Computed values

Formula	Space group	Case	Method	Remark	Result
O vacancy with 2 added H atoms near the amorphous La2O3/amorphous HfO2 interface	-	0.5 Å into the amorphous HfO2 from interface 1	HSE06 hybrid DFT	one site in one model	net spin moment, q = -2 0.00 Bohr magnetons
Si(100)-(2×1), with one H on each dimer atom	-	surface Si atom (bonded to 2 Si, and to O and Cl of the adsorbate; 0.6 Å above the adsorbate-free surface's top heavy atom) beside intact adsorbed MoOCl4, coverage 0.85 per nm²	r²SCAN on r²SCAN+rVV10 geometries	partly dissociated, with a bond stretched by over 18%; at best metastable, as a reacted form is lower; a bond of the surface opens	ground-state Bader charge of Si 1.25 e; atoms-in-molecules (AIM) charge on Si with the core vacancy present and its charge counted 0.58 e
cubic trinickel silicide (Ni3Si)	Pm-3m, no. 221	diffusion of interstitial Ar, at rest Ar takes a site of Si and pushes that atom out	PBEsol + harmonic transition-state theory on rescaled r²SCAN geometries and vibrations	not checked against measurements; the lowest interstitial has a host atom off its site, which may take a high barrier to reach; in the undisturbed crystal it would dissolve less, bind to vacancies more strongly and perhaps move faster; the small cell strains the interstitial, raising its energy; the small cell strains the saddle, raising its energy; most of the impurity would be trapped at vacancies, so a measured diffusivity would be lower; reaching this path from the most stable site may cost more	base-10 logarithm of the diffusivity D (m²/s) at 100 °C -13.8; base-10 logarithm of the diffusivity D (m²/s) at 400 °C -11.3; base-10 logarithm of the diffusivity D (m²/s) at 800 °C -10.2; Arrhenius activation energy Ea of diffusion at 400 °C 0.42 eV; base-10 logarithm of the Arrhenius prefactor for diffusion in m²/s at 400 °C -8.2
hexagonal lanthanum(III) oxide	P-3m1, no. 164	Sn-for-La substitution, net spin 0 μB at charge +1 and 1 μB at charge 0, in a metastable form at charge +1	DD-r²SCAN	one charge is never the lowest (negative U); such values missed their lab check	Eem for electron capture at q = +1 (vertical, if radiative) 1.22 eV; vertical electron photoionization energy of the defect in charge state 0 4.08 eV
amorphous oxide of In and Ga in the atomic ratio 1:5	-	Ga atom (bonded to 4 O; to 5 O without the defect; 2.05 Å from the defect) at an O vacancy (charge +2; the missing O was bonded to 3 Ga; nearest metals Ga at 1.8 Å, Ga at 2.0 Å, Ga at 2.3 Å, Ga at 2.5 Å and Ga at 3.2 Å)	r2SCAN meta-GGA	such values missed their lab check; a learned potential made the glass; includes a lasting rearrangement of the glass; the sign means little, as η is near 1	⁷¹Ga quadrupolar coupling constant C_Q -21.9 MHz; EFG asymmetry parameter η 0.96
wurtzite GaN	P63mc	Ge on Ga's site next to Mn on Ga's site, net spin 3 μB at charge +2 and 4 μB at charge +1	DD-r²SCAN	the pair isn't bound at some charges	ΔQ (+2/+1) 1.36 amu^½ Å; peak atomic displacement for the +2/+1 charge-state pair 0.14 angstrom
a shorted capacitor of polar (Pca21) HfO2 (001) between O-ended IrO2(100) electrodes	-	8 cation planes thick, rutile IrO2 strained to fit the film, abrupt single-domain model, polarization counted from cubic fluorite, polarized from bottom to top, with one O moved from the film's outermost layer into the electrode at the bottom interface, one per 79 Å², neutral cell, planes counted from the interface that the polarization points away from	r²SCAN+rVV10	not checked against measurements; the electrode is strained by up to 5.1%; the film became distorted at an interface	average atoms-in-molecules (AIM) charge per cation in cation layer 1 2.63 e; average atoms-in-molecules (AIM) charge per cation in cation layer 2 2.65 e; average atoms-in-molecules (AIM) charge per cation in cation layer 3 2.66 e; average atoms-in-molecules (AIM) charge per cation in cation layer 4 2.66 e; average atoms-in-molecules (AIM) charge per cation in cation layer 5 2.66 e; average atoms-in-molecules (AIM) charge per cation in cation layer 6 2.65 e
clean C54-TiSi2(001)	-	B atom (bonded to 3 H, and to Si and 2 Ti of the surface) of intact adsorbed BH3, coverage 0.64 per nm²	r²SCAN ΔSCF on r²SCAN+rVV10 geometries	not checked against measurements; the thin slab distorts; the surface is metastable, as it has a lower form; a bond of the surface opens	EB(B 1s) + Φ(adsorbate-free surface) − EB(B 1s of B bonded to 3 H in gas-phase BH3) -6.05 eV; initial-state B 1s binding energy shift (vs. B bound to 3 H in gaseous BH3, work function of the adsorbate-free surface added) -1.38 eV; final-state (FS) term of the B 1s CLS (ref. B bound to 3 H in BH3 gas, adsorbate-free surface WF added) -4.67 eV
OH on alpha-cristobalite SiO2(101) bearing 4.9 surface Si-H bonds per nm²	-	coverage 0.61 per nm², intact	ωB97M-V//r²SCAN+rVV10	not checked against measurements; at best metastable, as a reacted form is lower in r2SCAN+rVV10	E_slab+ads − E_slab − E_ads,free -0.11 eV
4H-carborundum	-	pair made of a N-for-C substitution and an O-for-C substitution, on the hexagonal site of C and the hexagonal site of C, net spin 0 μB at charge +3 and 1 μB at charge +2	HSE06 hybrid DFT	the pair isn't bound at some charges; such barriers missed their lab check, and real ones can be far lower	classical hole-capture energy barrier from the crossing of the configuration-coordinate curves, initial charge +2 0.18 eV
the gas-phase ligand exchange RhHCl2 + SiH4 → RhH2Cl + SiH3Cl	-	-	ωB97X-D3(BJ)	-	S(TS) − S(reactants) at 298 K and 1 bar, singlet path, reactants at infinite separation -152.8 J/(mol K); ZPVE correction to ΔH‡ (singlet path, separated-reactant reference) 9.2 kJ/mol
rutile SnO2	P42/mnm	Pd on Sn's site, charge +1, spin 1/2, about C2v symmetry, nucleus: Sn with 6 O at 2.05 to 2.10 Å, 5.49 Å from the atom with the most spin, mean of 2 alike	DD-PBE0 on HSE06 geometries	the isotropic part lacks core polarization	¹¹⁹Sn isotropic hyperfine parameter 8.80 MHz; anisotropic part (A∥ − a)/2 of the ¹¹⁹Sn hyperfine interaction 0.58 MHz